First-principles data

ordered K0.5Na0.5GaH3 (space group P-31c, no. 163) | DFT-r2SCAN | mass that it can give off as H2 2.91 %